Computed values

vanadium pentoxide (001) with a Ta$_{2}$GaC (0001) overlayer was studied in r²SCAN+rVV10 with HSE06 band edges (remark: this method failed a lab check: a barrier's change between two metals on one substrate), where its Φ$_{Bn}$ equals 0.23 eV and its Φ$_{Bp}$ equals 2.60 eV.
VPd3 on GaN(10-10) was studied in DFT (r2SCAN), where its specific interfacial energy equals 1.24 J/m^2.
Within r²SCAN+rVV10, F-43m CdTe(110) on Ia-3 La2O3(110) is found to have a work of separation (WoS) of 0.42 J/m^2, a smallest cross-interface atomic separation of 2.13 Å and an interfacial dipole shift of 1.29 eV.
Within HSE06 + spin-orbit coupling, Zn$_{0.875}$Mg$_{0.125}$S$_{0.0625}$Te$_{0.9375}$/zinc telluride grown on GaSb(001) is found to have a conduction band step from the first layer to the second layer of 0.118 eV, a valence band step from the second layer to the first layer of -0.130 eV, a calculated band gap of the first layer of 1.970 eV and a calculated band gap of the second layer of 1.959 eV.
Ba$_{4}$Sb$_{2}$O (101) on a disilicon dinitride oxide (110) substrate was studied in r²SCAN+rVV10, where its work of separation (WoS) equals 2.31 J/m^2, its smallest cross-interface atomic separation equals 1.60 Å and its interfacial dipole shift equals -2.89 eV.
Within r²SCAN+rVV10, Pm-3m ScPd3(100) on I-42m Cu2CdSnS4(001) (remark: this method failed a lab check: work of separation) is found to have a work of separation (WoS) of 1.97 J/m^2.
Within r²SCAN+rVV10 with HSE06 band edges, YNiSb (110) with an yttrium scandate (100) overlayer is found to have a valence band step from the substrate to the film of -3.88 eV and a conduction band step from the substrate to the film of 2.02 eV.
crystalline Ag3Cu on amorphous ZrO2 with 4.5 O/nm² between them was studied in DFT (r2SCAN) (remark: a learned potential made the glass), where its Φ$_{m}$ of the separated electrode equals 5.676 eV and its W$_{sep}$ (unrelaxed) equals 2.977 J/m^2.
Within r²SCAN+rVV10, cubic cadmium selenide (110) on a Sr$_{3}$GeO (100) substrate is found to have a work of separation (WoS) of 1.41 J/m^2, a smallest cross-interface atomic separation of 2.51 Å and an interfacial dipole shift of 2.91 eV.
Within r²SCAN+rVV10 with HSE06 band edges, P6422 TaSi2(10-11) on Cmcm InPO4(011) (remark: this method failed a lab check: a barrier's change between two metals on one substrate) is found to have a Φ$_{Bn}$ of 1.09 eV and a Φ$_{Bp}$ of 3.43 eV.
Within r²SCAN with HSE06 band edges, HfZn$_{2}$/F-terminated diamond (001) (remark: this method failed its lab check) is found to have a Φ$_{Bn}$ of 0.67 eV and a Φ$_{Bp}$ of 4.62 eV.
In$_{0.5}$Al$_{0.5}$As$_{0.875}$Sb$_{0.125}$/aluminum antimonide grown on GaSb(001) was studied in HSE06 + spin-orbit coupling, where its conduction band step from the first layer to the second layer equals 0.803 eV, its valence band step from the second layer to the first layer equals -0.216 eV, its calculated band gap of the first layer equals 0.869 eV and its calculated band gap of the second layer equals 1.456 eV.
Within r²SCAN with HSE06 band edges, the amorphous zirconia/Zn$_{3}$La interface (remark: a learned potential made the glass; doubtful) is found to have a Φ$_{Bp}$ of 4.272 eV.
Within r²SCAN+rVV10, tungsten mononitride (0001) on an indium fluoride (01$\bar{1}$2) substrate (remark: this method failed a lab check: work of separation) is found to have a work of separation (WoS) of 2.39 J/m^2.
calcium peroxide (001) with a CaMg$_{2}$Sb$_{2}$ (0001) overlayer was studied in r²SCAN+rVV10 with HSE06 band edges, where its valence band step from the substrate to the film equals 2.66 eV and its conduction band step from the substrate to the film equals -1.28 eV.
Within HSE06 + spin-orbit coupling, Al$_{0.1875}$Ga$_{0.8125}$P/In$_{0.25}$Al$_{0.0625}$Ga$_{0.6875}$P grown on GaP(001) is found to have a conduction band step from the first layer to the second layer of -0.024 eV, a valence band step from the second layer to the first layer of -0.196 eV, a calculated band gap of the first layer of 2.233 eV and a calculated band gap of the second layer of 2.013 eV.
Within DFT (r2SCAN), Zr$_{3}$In/silicon (001) is found to have a specific interfacial energy of -0.33 J/m^2.
Within r²SCAN with HSE06 band edges, Hf$_{2}$Ga/gallium arsenide (001) (remark: this method failed its lab check) is found to have a Φ$_{Bn}$ of 0.58 eV and a Φ$_{Bp}$ of 0.64 eV.
Within r²SCAN+rVV10, Pm-3m Pd3Sn(100) on C2/m As2Te3(100) (remark: this method failed a lab check: work of separation) is found to have a work of separation (WoS) of 1.98 J/m^2.
Sc$_{5}$Sn$_{3}$/InAlP$_{2}$ (001) was studied in r²SCAN with HSE06 band edges (remark: this method failed its lab check), where its Φ$_{Bn}$ equals 1.21 eV and its Φ$_{Bp}$ equals 1.02 eV.
copper indium telluride (110) with a silver aluminum telluride (110) overlayer was studied in hybrid DFT (HSE06) (remark: not checked against measurements), where its valence band step from the substrate to the film equals -0.46 eV and its conduction band step from the substrate to the film equals 0.67 eV.
indium phosphide (110) with a cubic cadmium sulfide (110) overlayer was studied in r²SCAN+rVV10 with HSE06 band edges, where its valence band step from the substrate to the film equals -0.87 eV and its conduction band step from the substrate to the film equals -0.14 eV. Experiment gives the interface of InP with CdS a valence band offset of 0.77 eV (in size, (100) face, crystalline CdS on InP(100), photoemission) and a conduction band offset of 0.3 eV (in size, (100) face, crystalline CdS on InP(100), photoemission).
the amorphous silica/Nb$_{3}$Ni interface was studied in r²SCAN with HSE06 band edges (remark: a learned potential made the glass; doubtful), where its Φ$_{Bp}$ equals 5.252 eV.
TiNi$_{2}$Ga/Ga$_{2}$AsSb (001) was studied in r²SCAN with HSE06 band edges (remark: this method failed its lab check), where its Φ$_{Bn}$ equals 0.05 eV and its Φ$_{Bp}$ equals 0.36 eV.
Within r²SCAN+rVV10 with HSE06 band edges, the yttrium fluoride (001)/nickel (001) interface is found to have a Φ$_{Bn}$ of 4.21 eV.
the Ta-terminated ditantalum nitride (10$\bar{1}$1)/gold (001) interface was studied in r²SCAN+rVV10, where its interfacial cleavage energy equals 4.15 J/m^2, its work of adhesion W$_{ad}$ (at most 2γ_metal) equals 2.79 J/m^2, its Young's contact angle equals 0 degrees and its film–substrate separation equals 1.33 Å.
Fm-3m ZrO2(111), distorted by relaxation, on P63/mmc Ru(0001) was studied in r²SCAN+rVV10 (remark: it rests on a soft mode; this method missed its lab check), where its out-of-plane static dielectric constant of the film equals 35.9.
scandium vanadate (101) on a gallium arsenide (110) substrate was studied in r²SCAN+rVV10, where its work of separation (WoS) equals 0.42 J/m^2, its smallest cross-interface atomic separation equals 2.05 Å and its interfacial dipole shift equals -0.91 eV.
Within r²SCAN+rVV10, the anatase-type titanium dioxide (101)/nickel monoaluminide (110) interface (remark: this method failed its lab check) is found to have an interfacial cleavage energy of 0.83 J/m^2, a work of adhesion W$_{ad}$ (at most 2γ_metal) of 0.83 J/m^2 and a Young's contact angle of 126 degrees.
Ti$_{2}$AlC (0001) on an yttrium monoselenide (100) substrate was studied in r²SCAN+rVV10, where its work of separation (WoS) equals 2.17 J/m^2, its smallest cross-interface atomic separation equals 2.60 Å and its work function of the film minus that of the substrate equals 2.06 eV.
zinc (0001) on a barium bromide (001) substrate was studied in r²SCAN+rVV10 (remark: this method failed a lab check: work of separation), where its work of separation (WoS) equals 0.36 J/m^2.
neodymium antimonide (100) on a barium hydride iodide (001) substrate was studied in r²SCAN+rVV10 (remark: this method failed a lab check: work of separation), where its work of separation (WoS) equals 0.60 J/m^2.